LaPdP (P63/mmc): theory against experiment

Lattice constant c: calculated: PBEsol 7.915 Å; r²SCAN 7.991 Å | experiment: 7.909 Å (Ni2In type)
Lattice constant a: calculated: r²SCAN 4.28 Å; PBEsol 4.225 Å | experiment: 4.269 Å (Ni2In type)